Computed values

rev-vdW-DF2//r²SCAN+rVV10 predicts that the reaction O-H* + HfCl4 → O-HfCl3* + HCl at a full inhibitor layer of trimethoxy(propyl)silane (bound by Si(nPr)(OMe)3 + H* → SiC5H13O2* + CH4O; 2.0 per nm²), less one molecule per cell, on W native oxide, modeled as a-WO₃ with 4.1 OH/nm² (cell footprint 1.46 nm²) (remark: not checked against measurements; an unconfirmed saddle; one patch of a glass that a learned potential made) has an energy of the transition state with respect to the separated reactants of -0.01 eV, a ΔE‡ (from the adsorbed state) of 1.29 eV and a TS energy on the inhibited surface relative to that on the uninhibited surface, each at its best site of 0.60 eV.

transition-state theory on r²SCAN+rVV10 predicts that the reaction O-H* + MoCl5 → O-MoCl4* + HCl (with that O pulled off the surface) on HfO₂(1̄11) (monoclinic, hydroxylated, terminal OH 2.3/nm², bridging OH 2.3/nm²) (cell footprint 1.31 nm², gas pressure set to 10 Pa) (remark: not checked against measurements; other bonds change too; with estimated vibrations) has an Arrhenius activation energy for desorption of the gaseous product at 250 °C of 0.40 eV, a log10(A_des / s⁻¹) for the gaseous product at 250 °C of 15.2 and a log10 of the desorption rate constant of the gaseous product in s⁻¹ at 250 °C of 11.3.

transition-state theory on optB88-vdW//r²SCAN+rVV10 predicts that dicobalt hexacarbonyl tert-butylacetylene adsorbed on a full inhibitor layer of aniline (bound by aniline → C6H6N* + ½ H2; 1.9 per nm²) on clean (0001) surface of ruthenium (cell footprint 1.57 nm²) (remark: not checked against measurements; with estimated vibrations) has an Arrhenius activation energy for molecular desorption (250 °C) of 1.18 eV, a log10 of the rate constant for non-dissociative desorption in s⁻¹ at 150 °C of 4.9, a log10 of the rate constant for non-dissociative desorption in s⁻¹ at 250 °C of 7.6 and a log10 of the rate constant for non-dissociative desorption in s⁻¹ at 350 °C of 9.4.

transition-state theory on ωB97M-V//r²SCAN+rVV10 predicts that Si(NCO)4 adsorbed on a full inhibitor layer of (dimethylamino)trimethylsilane (bound by SiMe3(NMe2) + H* → SiC3H9* + C2H7N; 2.8 per nm²) on amorphous SiO₂ with 4.1 OH/nm² (cell footprint 1.45 nm², gas pressure set to 10 Pa) (remark: not checked against measurements; one patch of a glass that a learned potential made; the slab has a lower form; with estimated vibrations) has a log10 θ_eq of the intact molecule at 250 °C, neglecting reactions of -6.2.